| Compound | System | Method | Result |
|---|---|---|---|
| the gas-phase reaction MoCp2 + B(OH)(OSiH3)2 → MoH(OB(OSiH3)2)Cp2 | second reactant: a molecular model of boron's hydroxyl; surface modeled: silica | ωB97X-D3(BJ) | entropy of activation at 298 K and 1 bar relative to the separated reactants on the triplet path -176.3 J/(mol K); ΔZPE‡ relative to separated reactants (triplet path) -5.3 kJ mol⁻¹ |
| gas-phase abstraction Co(Me-amd)2 + CH3 → Co(CH3NC(CH3)NCH2)(Me-amd) + CH4 | Me-amd: N,N'-dimethylacetamidinate | ωB97X-D3(BJ) | entropy of activation at 298 K and 1 bar relative to the separated reactants on the triplet path -136.2 J/(mol K); ΔZPE‡ relative to separated reactants (triplet path) -0.5 kJ mol⁻¹ |
| the gas-phase protolysis Ta(CH3)3Cl2 + CH3SH → Ta(CH3S)(CH3)2Cl2 + CH4 | - | ωB97X-D3(BJ) | Δ‡S at 298 K and 1 bar (singlet PES, referenced to separated reactants) -193.1 J/(mol K); ΔZPE‡ (singlet, relative to separated reactants) 7.5 kJ mol⁻¹ |
| gas-phase protolysis Rh(EtCp)(chd) + HCl → Rh(chd)Cl + EtCpH | EtCpH: 1-ethylcyclopentadiene, chd: 1,3-cyclohexadiene | ωB97X-D3(BJ) | Δ‡S at 298 K and 1 bar (singlet PES, referenced to separated reactants) -148.2 J/(mol K); ΔZPE‡ (singlet, relative to separated reactants) 4.0 kJ mol⁻¹ |
| protolytic elimination of CH$_{3}$CHCH$_{2}$ from Mo(CH$_{2}$CHCH$_{2}$)$_{4}$ + CH$_{3}$OH to form Mo(CH$_{2}$CHCH$_{2}$)$_{3}$(CH$_{3}$O) in the gas phase | - | ωB97X-D3(BJ) | Δ‡S at 298 K and 1 bar (singlet PES, referenced to separated reactants) -158.8 J/(mol K); ΔZPE‡ (singlet, relative to separated reactants) -9.0 kJ mol⁻¹ |
| gas-phase abstraction Ru(CH2CHCHCH2)(PhEt) + F → Ru(cyclo[C(CHCH$_{3}$)CHCHCHCHCH])(CH$_{2}$CHCHCH$_{2}$) + HF | PhEt: ethylbenzene | ωB97X-D3(BJ) | entropy change from separated reactants to the transition state on the doublet potential energy surface at 298 K and 1 bar -122.3 J/(mol K); ΔZPVE from the separated reactants to the doublet TS -12.5 kJ mol⁻¹ |
| protolytic elimination of CH$_{3}$OH from Ta(CH$_{3}$O)$_{2}$(NH$_{2}$)$_{3}$ + NH$_{3}$ to form Ta(CH$_{3}$O)(NH$_{2}$)$_{4}$ in the gas phase | - | ωB97X-D3(BJ) | Δ‡S at 298 K and 1 bar (singlet PES, referenced to separated reactants) -174.1 J/(mol K); ΔZPE‡ (singlet, relative to separated reactants) 3.4 kJ mol⁻¹ |
| bimolecular gas-phase exchange MoBr$_{4}$ + SiH$_{2}$I$_{2}$ → MoBr$_{3}$I + SiH$_{2}$BrI | - | ωB97X-D3(BJ) | entropy of activation at 298 K and 1 bar relative to the separated reactants on the triplet path -177.6 J/(mol K); ΔZPE‡ relative to separated reactants (triplet path) 2.9 kJ mol⁻¹ |